Computed values

According to LC-ωPBE-D3(BJ)/SMD//B3LYP-D4, the aqueous cleavage of the Si-O bond of Si(OCH3)2(CH=CH2)-OCH3 by acid hydrolysis with H3O⁺ (3 further explicit waters, etchant at 1 mol/L, associative path) (remark: this method missed its lab check; the change with temperature is unreliable; probably too high, as the hydronium must stay beside the bond) has a base-10 logarithm of the per-bond Eyring rate in s⁻¹ at 80 °C and an etchant concentration of 1 mol L⁻¹ of -0.8 and a base-10 logarithm of the per-bond Eyring rate in s⁻¹ at 160 °C and an etchant concentration of 1 mol L⁻¹ of 0.0.
At the ωB97M-V/C-PCM//B3LYP-D4 level, F⁻-induced Ta–O bond scission in the Ta2O5 model cluster TaO(OH)2-OTaO(OH)2 in water (with 3 extra explicit water molecules and 1 M etchant, route where the new group first attaches to the metal) (remark: this method missed its lab check; the change with temperature is unreliable; the metal has fewer neighbors than in many solids, so may react far more easily than its film; the metal may hold too few waters; ωB97M-V's barriers on metals are below measured ones; forms with a further bridge, which can be much lower, were left out) shows a base-10 logarithm of the per-bond Eyring rate in s⁻¹ at 80 °C and an etchant concentration of 1 mol L⁻¹ of 2.9.
At the r2SCAN-D4/SMD//B3LYP-D4 level, Ga-Sb bond breaking by OH⁻(aq) in GaSb modeled as a GaCl2(H2O)-SbH2 cluster (3 more waters included explicitly, 1 mol dm⁻³ etchant, proceeds by hydrolysis) (remark: this method missed its lab check; the change with temperature is unreliable; the metal has fewer neighbors than in many solids, so may react far more easily than its film; the metal may hold too few waters; ωB97M-V's barriers on metals are below measured ones) shows a base-10 logarithm of the per-bond Eyring rate in s⁻¹ at 80 °C and an etchant concentration of 1 mol L⁻¹ of -10.3.
According to PBE0-D3(BJ)/SMD//B3LYP-D4, the Si(NHSiH3)3-NH2 + HF reaction in water (Si–N bond breaking, silicon nitride cluster model) (3 additional explicit water molecules, 1 M etchant, associative mechanism) (remark: this method missed its lab check; the change with temperature is unreliable; ωB97M-V's Si-N barriers are far below those from measured etch rates) has a base-10 logarithm of the per-bond Eyring rate in s⁻¹ at 80 °C and an etchant concentration of 1 mol L⁻¹ of 8.0.
At the ωB97M-V/C-PCM//B3LYP-D4 level, germanium-silicon bond oxidation by an aqueous etchant of H2O2 plus HCl in the Ge(SiH3)(OH)2-SiH3 cluster used to model SiGe (3 additional explicit water molecules, 1 M preassociated etchant, stepwise oxidation) (remark: this method missed its lab check; the change with temperature is unreliable; ωB97M-V's barriers for Ge and SiGe are far above those from measured etch rates) shows a log10 of the Eyring rate constant per bond (s⁻¹) at 80 °C and 1 M preassociated etchant of 0.1.
At the r2SCAN-D4/SMD//B3LYP-D4 level, acidic Ga–As hydrolysis (cluster: Ga(OH)2(H2O)-AsH2, model for: GaAs, etchant: aq. H3O⁺) (no further explicit waters, etchant at 1 mol/L, hydrolysis) (remark: this method missed its lab check; the change with temperature is unreliable; the metal has fewer neighbors than in many solids, so may react far more easily than its film; the metal may hold too few waters; with so few waters the separated reactants lie too high, so the etchant seems too reactive; ωB97M-V's barriers on metals are below measured ones) shows a base-10 logarithm of the per-bond Eyring rate in s⁻¹ at 80 °C and an etchant concentration of 1 mol L⁻¹ of 3.1 and a base-10 logarithm of the per-bond Eyring rate in s⁻¹ at 160 °C and an etchant concentration of 1 mol L⁻¹ of 5.0.
According to r2SCAN-D4/SMD//B3LYP-D4, the reaction Si(SiH3)3-SiH3 + H2O (Si-Si cleavage, aqueous, Si cluster model) (direct mechanism in pure water, no adduct, 3 extra explicit H2O) (remark: this method missed its lab check; the change with temperature is unreliable) has a log10 k (Eyring, per bond, k in s⁻¹, 80 °C, pure water) of -10.6 and a log10 k (Eyring, per bond, k in s⁻¹, 160 °C, pure water) of -7.6.
According to LC-ωPBE-D3(BJ)/SMD//B3LYP-D4, the breaking of the Si-N bond by HF2⁻(aq) in SiN_x modeled as the cluster Si(NH2)2(OH)-NHSiH3 (3 additional explicit water molecules, 1 M etchant, associative mechanism) (remark: this method missed its lab check; the change with temperature is unreliable; probably overstates the barrier, as another protonated group would leave first; ωB97M-V's Si-N barriers are far below those from measured etch rates) has a base-10 logarithm of the per-bond Eyring rate in s⁻¹ at 80 °C and an etchant concentration of 1 mol L⁻¹ of 0.9.
At the PBE0-D3(BJ)/SMD//B3LYP-D4 level, Si-O bond breaking by HF2⁻(aq) in SiO2 modeled as a Si(OH)3-OSi(OH)3 cluster (4 additional explicit water molecules, 1 M etchant, associative mechanism) (remark: this method missed its lab check; the change with temperature is unreliable) shows a base-10 logarithm of the per-bond Eyring rate in s⁻¹ at 80 °C and an etchant concentration of 1 mol L⁻¹ of 5.5.
According to PBE0-D3(BJ)/SMD//B3LYP-D4, the Si-H cleavage reaction between the HF2⁻ anion and the native oxide layer on Si in aqueous media (cluster model: Si(OSiH3)3-H) (3 additional explicit water molecules, 1 M etchant, associative mechanism) (remark: this method missed its lab check; the change with temperature is unreliable) has a base-10 logarithm of the per-bond Eyring rate in s⁻¹ at 80 °C and an etchant concentration of 1 mol L⁻¹ of -2.8.
At the LC-ωPBE-D3(BJ)/SMD//B3LYP-D4 level, aqueous Si-N bond scission in Si(NH2)2(OH)-NHSiH3 (a cluster representing silicon nitride) by HF in the presence of H3O⁺ (with 3 extra water molecules treated explicitly, 1 mol L⁻¹ preassembled etchant, via an associative pathway) (remark: this method missed its lab check; the change with temperature is unreliable; probably overstates the barrier, as another protonated group would leave first; ωB97M-V's Si-N barriers are far below those from measured etch rates) shows a log10 of the Eyring rate constant per bond (s⁻¹) at 80 °C and 1 M preassociated etchant of 8.4.
According to ωB97M-V/C-PCM//B3LYP-D4, the aqueous cleavage of the P-O bond of PO(OH)2-OSi(OH)3 (a cluster model of phosphosilicate glass) by HF with H3O⁺ (3 further explicit waters, etchant at 1 mol/L, its parts already together, associative path) (remark: this method missed its lab check; the change with temperature is unreliable) has a log10 of the Eyring rate constant per bond (s⁻¹) at 80 °C and 1 M preassociated etchant of -3.5.
At the r2SCAN-D4/SMD//B3LYP-D4 level, the aqueous-phase peroxyacetic acid oxidation of the Ge-H bond in a GeH(SiH3)F-H cluster representing SiGe (3 more waters included explicitly, 1 mol dm⁻³ etchant, oxidation proceeds stepwise) (remark: this method missed its lab check; the change with temperature is unreliable; B3LYP-D4 and ωB97M-V disagree, so the saddle may be misplaced; ωB97M-V's barriers for Ge and SiGe are far above those from measured etch rates) shows a base-10 logarithm of the per-bond Eyring rate in s⁻¹ at 80 °C and an etchant concentration of 1 mol L⁻¹ of 2.4.
At the LC-ωPBE-D3(BJ)/SMD//B3LYP-D4 level, B–F bond cleavage in [BF3-F]⁻ by OH⁻ in aqueous solution (with 3 extra water molecules treated explicitly, 1 mol L⁻¹ etchant, direct pathway involving no adduct) (remark: this method missed its lab check; the change with temperature is unreliable; continuum solvation is poor at so high a charge) shows a base-10 logarithm of the per-bond Eyring rate in s⁻¹ at 80 °C and an etchant concentration of 1 mol L⁻¹ of -18.8.
At the ωB97M-V/C-PCM//B3LYP-D4 level, Si–N acid hydrolysis with H3O⁺(aq) at Si(OH)2-NH in cyclo-Si(OH)2NH(SiH2NH)3 (Si3N4 cluster model) (3 additional explicit water molecules, 1 M etchant, associative mechanism) (remark: this method missed its lab check; the change with temperature is unreliable; ωB97M-V's Si-N barriers are far below those from measured etch rates) shows a base-10 logarithm of the per-bond Eyring rate in s⁻¹ at 80 °C and an etchant concentration of 1 mol L⁻¹ of 5.3 and a base-10 logarithm of the per-bond Eyring rate in s⁻¹ at 160 °C and an etchant concentration of 1 mol L⁻¹ of 4.7.
According to r2SCAN-D4/SMD//B3LYP-D4, Ge-Si bond breaking by HF2⁻(aq) in SiGe modeled as a GeH(OH)2-SiH3 cluster (with 3 extra water molecules treated explicitly, 1 mol L⁻¹ etchant, direct pathway involving no adduct) (remark: this method missed its lab check; the change with temperature is unreliable; ωB97M-V's barriers for Ge and SiGe are far above those from measured etch rates) has a base-10 logarithm of the per-bond Eyring rate in s⁻¹ at 80 °C and an etchant concentration of 1 mol L⁻¹ of -8.5.
At the PBE0-D3(BJ)/SMD//B3LYP-D4 level, the aqueous cleavage of the Si-Si bond of Si(OH)2F-SiH3 (a cluster model of silicon) by F⁻ (3 further explicit waters, etchant at 1 mol/L, associative path) (remark: this method missed its lab check; the change with temperature is unreliable) shows a base-10 logarithm of the per-bond Eyring rate in s⁻¹ at 80 °C and an etchant concentration of 1 mol L⁻¹ of 3.2.
According to DLPNO-CCSD(T)/CBS//B3LYP-D4 plus ωB97M-V/SMD solvation, the aqueous cleavage of the Si-N bond of Si(NH2)2F-NHSiH3 (a cluster model of silicon nitride) by OH⁻ (1 further explicit water, etchant at 1 mol/L, associative path) (remark: this method missed its lab check; the change with temperature is unreliable; with so few waters the separated reactants lie too high, so the etchant seems too reactive; ωB97M-V's Si-N barriers are far below those from measured etch rates) has a base-10 logarithm of the per-bond Eyring rate in s⁻¹ at 80 °C and an etchant concentration of 1 mol L⁻¹ of 5.3.
At the LC-ωPBE-D3(BJ)/SMD//B3LYP-D4 level, the Si(NHSiH3)(NH2)2-NH2 + HF reaction in water (Si–N bond breaking, silicon nitride cluster model) (3 additional explicit water molecules, 1 M etchant, associative mechanism) (remark: this method missed its lab check; the change with temperature is unreliable; ωB97M-V's Si-N barriers are far below those from measured etch rates) shows a base-10 logarithm of the per-bond Eyring rate in s⁻¹ at 80 °C and an etchant concentration of 1 mol L⁻¹ of 9.9.
At the r2SCAN-D4/SMD//B3LYP-D4 level, the aqueous oxidation of the Ge-Si bond of GeH-Si at a corner of a ten-atom cage cut from silicon and capped with H, as on a (111) face, with Si elsewhere (a cluster model of SiGe) by HO2⁻ (3 more waters included explicitly, 1 mol dm⁻³ etchant, oxidation proceeds stepwise) (remark: this method missed its lab check; the change with temperature is unreliable; ωB97M-V's barriers for Ge and SiGe are far above those from measured etch rates) shows a base-10 logarithm of the per-bond Eyring rate in s⁻¹ at 80 °C and an etchant concentration of 1 mol L⁻¹ of 5.3.
At the r2SCAN-D4/SMD//B3LYP-D4 level, the Si-H cleavage reaction between the H2F3⁻ anion and the native oxide layer on Si in aqueous media (cluster model: Si(OSiH3)3-H) (3 additional explicit water molecules, 1 M etchant, associative mechanism) (remark: this method missed its lab check; the change with temperature is unreliable; B3LYP-D4 and ωB97M-V disagree, so the saddle may be misplaced) shows a base-10 logarithm of the per-bond Eyring rate in s⁻¹ at 80 °C and an etchant concentration of 1 mol L⁻¹ of 1.0.
According to PBE0-D3(BJ)/SMD//B3LYP-D4, the aqueous cleavage of the Si-O bond of Si(OH)3-OGe(OH)3 (a cluster model of SiGe's oxide) by water (helped by H3PO4) (3 additional explicit water molecules, 1 M etchant, associative mechanism) (remark: this method missed its lab check; the change with temperature is unreliable) has a base-10 logarithm of the per-bond Eyring rate in s⁻¹ at 80 °C and an etchant concentration of 1 mol L⁻¹ of -0.3 and a base-10 logarithm of the per-bond Eyring rate in s⁻¹ at 160 °C and an etchant concentration of 1 mol L⁻¹ of -0.1.
At the PBE0-D3(BJ)/SMD//B3LYP-D4 level, aqueous-phase Zn–O bond scission by HF in the Zn(OH)(H2O)2–OIn(OH)2(H2O) cluster model of In-, Ga-, Zn- or Sn-based oxides (IGZO, ITO, etc.) (with 3 extra explicit water molecules and 1 M etchant, route where the new group first attaches to the metal) (remark: this method missed its lab check; the change with temperature is unreliable; the metal has fewer neighbors than in many solids, so may react far more easily than its film; the metal may hold too few waters; ωB97M-V's barriers on metals are below measured ones; forms with a further bridge, which can be much lower, were left out) shows a base-10 logarithm of the per-bond Eyring rate in s⁻¹ at 80 °C and an etchant concentration of 1 mol L⁻¹ of 8.2.
At the DLPNO-CCSD(T)/CBS//B3LYP-D4 plus ωB97M-V/SMD solvation level, hydrolytic cleavage of the gallium–arsenic bond of the GaAs model compound Ga(OH)2(H2O)-AsH2 by H2O in an aqueous medium (model with 3 extra explicit waters, bond hydrolysis in pure water) (remark: this method missed its lab check; the change with temperature is unreliable; rough, as its top isn't a saddle; the metal has fewer neighbors than in many solids, so may react far more easily than its film; the metal may hold too few waters; ωB97M-V's barriers on metals are below measured ones) shows a log10 k (Eyring, per bond, k in s⁻¹, 80 °C, pure water) of -1.6 and a log10 k (Eyring, per bond, k in s⁻¹, 160 °C, pure water) of -0.6.
According to PBE0-D3(BJ)/SMD//B3LYP-D4, Si–N bond cleavage in SiF3-NHSiH3 (a silicon nitride cluster model) by HF2⁻ with NH4⁺ in aqueous solution (with 3 extra water molecules treated explicitly, 1 mol L⁻¹ preassembled etchant, via an associative pathway) (remark: this method missed its lab check; the change with temperature is unreliable; rough, as its top isn't a saddle; ωB97M-V's Si-N barriers are far below those from measured etch rates) has a log10 of the Eyring rate constant per bond (s⁻¹) at 80 °C and 1 M preassociated etchant of 7.4.
At the r2SCAN-D4/SMD//B3LYP-D4 level, the aqueous Si(CH2SiH3)2(OH)-CH2SiH3 + H3O⁺ acid hydrolysis reaction (Si–C cleavage, cluster model of SiC or SiCO) (reactants plus 3 explicit H2O, etchant conc. 1 M, dissociative mechanism) (remark: this method missed its lab check; the change with temperature is unreliable; probably too high, as the hydronium must stay beside the bond) shows a base-10 logarithm of the per-bond Eyring rate in s⁻¹ at 80 °C and an etchant concentration of 1 mol L⁻¹ of -9.9 and a base-10 logarithm of the per-bond Eyring rate in s⁻¹ at 160 °C and an etchant concentration of 1 mol L⁻¹ of -7.5.
At the r2SCAN-D4/SMD//B3LYP-D4 level, the aqueous cleavage of the Al-O bond of AlF2(H2O)-OAl(OH)2(H2O) (a cluster model of Al2O3) by HF with H3O⁺ (3 further explicit waters, etchant at 1 mol/L, its parts already together, a path on which the metal first binds the new group) (remark: this method missed its lab check; the change with temperature is unreliable; the metal has fewer neighbors than in many solids, so may react far more easily than its film; the metal may hold too few waters; ωB97M-V's barriers on metals are below measured ones; forms with a further bridge, which can be much lower, were left out) shows a log10 of the Eyring rate constant per bond (s⁻¹) at 80 °C and 1 M preassociated etchant of 6.8.
According to DLPNO-CCSD(T)/CBS//B3LYP-D4 plus ωB97M-V/SMD solvation, the Si(OH)3-N(SiH3)2 + HF reaction in water (Si–N bond breaking, silicon nitride cluster model) (3 additional explicit water molecules, 1 M etchant, associative mechanism) (remark: this method missed its lab check; the change with temperature is unreliable; ωB97M-V's Si-N barriers are far below those from measured etch rates) has a base-10 logarithm of the per-bond Eyring rate in s⁻¹ at 80 °C and an etchant concentration of 1 mol L⁻¹ of 0.0.
According to LC-ωPBE-D3(BJ)/SMD//B3LYP-D4, the aqueous cleavage of the Mo-O bond of MoO2(OH)-OMoO2OH (a cluster model of MoO3) by H3PO4 (3 further explicit waters, etchant at 1 mol/L, a path on which the metal first binds the new group) (remark: this method missed its lab check; the change with temperature is unreliable; the metal has fewer neighbors than in many solids, so may react far more easily than its film; the metal may hold too few waters; ωB97M-V's barriers on metals are below measured ones; forms with a further bridge, which can be much lower, were left out) has a base-10 logarithm of the per-bond Eyring rate in s⁻¹ at 80 °C and an etchant concentration of 1 mol L⁻¹ of 7.9 and a base-10 logarithm of the per-bond Eyring rate in s⁻¹ at 160 °C and an etchant concentration of 1 mol L⁻¹ of 6.7.
According to r2SCAN-D4/SMD//B3LYP-D4, the aqueous cleavage of the Y-O bond of Y(OH)2(H2O)-OY(OH)2(H2O) (a cluster model of Y2O3) by HF with H3O⁺ (3 further explicit waters, etchant at 1 mol/L, its parts already together, a path on which the metal first binds the new group) (remark: this method missed its lab check; the change with temperature is unreliable; rough, as its top isn't a saddle; the metal has fewer neighbors than in many solids, so may react far more easily than its film; the metal may hold too few waters; ωB97M-V's barriers on metals are below measured ones; forms with a further bridge, which can be much lower, were left out) has a log10 of the Eyring rate constant per bond (s⁻¹) at 80 °C and 1 M preassociated etchant of 7.9.
At the ωB97M-V/C-PCM//B3LYP-D4 level, the aqueous cleavage of the Si-O bond of SiF3-OGe(OH)3 (a cluster model of SiGe's oxide) by HF2⁻ (3 further explicit waters, etchant at 1 mol/L, associative path) (remark: this method missed its lab check; the change with temperature is unreliable) shows a base-10 logarithm of the per-bond Eyring rate in s⁻¹ at 80 °C and an etchant concentration of 1 mol L⁻¹ of 8.8.
At the r2SCAN-D4/SMD//B3LYP-D4 level, the Ge-Ge bond-breaking attack of OH⁻(aq) on the Ge(GeH3)2(OH)-GeH3 cluster model of germanium (3 additional explicit water molecules, 1 M etchant, associative mechanism) (remark: this method missed its lab check; the change with temperature is unreliable; ωB97M-V's barriers for Ge and SiGe are far above those from measured etch rates) shows a base-10 logarithm of the per-bond Eyring rate in s⁻¹ at 80 °C and an etchant concentration of 1 mol L⁻¹ of 1.1.